First-principles data

tetragonal ZnAgZrC₂(100) surface in I-4m2, 4.1 Å film by revPBE → E_vac − EF 3.03 eV